Q: What does DFT-LDA give for Na2BePbP2 [P3m1] (-3% biaxial strain parallel to (0001))?
A: The total energy per atom referenced to zero strain is 17.63 meV atom⁻¹ and the average in-plane stress (tensile positive) is -4.549 GPa.

Q: What does DFT (PBEsol) give for BaSr2Mg3O6 [C2] (sheared by +4.5% between the [100] and [010] axes)?
A: The hole effective mass mh* harmonically averaged over directions is 2.873 m_e, the total energy per atom referenced to zero strain is 3.926 meV atom⁻¹ and the tangential stress is 1.783 GPa.

Q: What does r2SCAN+rVV10 give for NbCu2CoAl2 [Pmma]?
A: The density of states within about 0.4 eV of the Fermi energy is 0.534 states/eV per atom.

Task: estimate the PET-OMat-S (machine-learned potential) result for Fe3Ni7 [C2/m] (remark: without LO-TO splitting).
Answer: highest optical phonon frequency at Γ 277 cm-1

Task: estimate the DFT-LDA result for Pb2HfS4 [Pbam].
Answer: theoretical band gap 1.2 eV

Q: What does DFT (PBEsol) give for LuAuPd4 [F-43m] (remark: without LO-TO splitting)?
A: The highest optical phonon frequency at Γ is 324 cm-1.

Q: What does MS-B86bl give for SrFeBi2O6 [R3] (spin-parallel state)?
A: The maximum local spin moment is 3.984 μB.

Task: estimate the PET-OMat-S (machine-learned potential) result for BaMg2Au3 [P4/mmm] (remark: without LO-TO splitting).
Answer: highest optical phonon frequency at Γ 222 cm-1

Q: What does HSE06 hybrid DFT give for Al4BAs5 [I-4m2]?
A: The electron band mass is 0.37 m_e.

Q: What does r2SCAN meta-GGA give for SrHg2InBi [C2/m] (biaxially strained by +2% in the (010) plane, cell otherwise fixed)?
A: The total energy per atom referenced to zero strain is 5.654 meV atom⁻¹ and the average in-plane stress (tensile positive) is 1.474 GPa.

Task: estimate the r2SCAN meta-GGA result for Lu3ZrAs4 [Cmmm] (on the lattice of Y3ZrAs4).
Answer: density of states within about 0.2 eV of the Fermi energy 0.242 states/eV per atom, G_VRH 59.65 GPa, Young's modulus (Voigt–Reuss–Hill average) 141.8 GPa, Voigt-Reuss-Hill Poisson ratio ν_VRH 0.188, longitudinal sound velocity vl (polycrystalline) 4.368 km s⁻¹ and shear sound speed (polycrystalline) 2.707 km s⁻¹

Q: What does vdW-DF-cx give for HfZrMoS6 [P-31c] (remark: doubtful: the cells may be in different spin or electronic states, so their differences needn't come from the stated change)?
A: The density of states within about 0.4 eV of the Fermi energy is 0.456 states/eV per atom.